* tetragonal PbTiO3 (space group P4mm), +1.5% biaxial strain in the (001) plane: DFT (PBEsol) (remark: doubtful: the result may have an error that comes from the set-up or the analysis) CBM effective mass 0.78 m_e
* BiNaF4 (space group R-3m): r2SCAN meta-GGA (remark: doubtful) CBM effective mass 1.39 m_e
* Al2SeS, 2D sheet, strained +2% along both in-plane axes: optB88-vdW CBM effective mass 0.51 m_e
* PbTiO2Se (space group P4mm): DFT (PBEsol) (remark: doubtful) CBM effective mass 0.82 m_e
* ZnMg2O3 (space group P-3m1): r2SCAN meta-GGA CBM effective mass 0.34 m_e
* SrC2N2O2 (space group C2/c): DFT (PBEsol) CBM effective mass 0.64 m_e
* BaCaTi2O6 (space group P4/mmm), +1% uniaxial strain along [001]: PW91 CBM effective mass 0.55 m_e
* NbTaLi2O6 (space group R-3), +1.5% axial strain in the [0001] direction: MS2 CBM effective mass 0.61 m_e
* Ta2PbLi2O7 (space group I4/mmm): DFT (PBE) CBM effective mass 0.46 m_e
* SnPbK2O3 (space group C2): LAK CBM effective mass 0.49 m_e
* SnSSe, 2D sheet, strained +0.8% along both in-plane axes: r²SCAN+rVV10 (remark: doubtful: the differences between the cells may be largely numerical noise or rounding) CBM effective mass 0.34 m_e
* AlGaInP3 (space group Cm): r2SCAN meta-GGA (remark: doubtful) CBM effective mass 0.36 m_e
* Li5AsO (space group F-43m): DFT (PBE) CBM effective mass 0.08 m_e
* InI, sheet, +1.6% biaxial strain in its plane: DFT (PBEsol) CBM effective mass 0.22 m_e
* TiGeO4 (space group Pmn21), fixed SnGeO4 cell: DFT (PBE) CBM effective mass 0.44 m_e
* Ti3Sr4O10 (space group I4/mmm), +1.6% axial strain in the [100] direction: DFT (PBEsol) CBM effective mass 0.60 m_e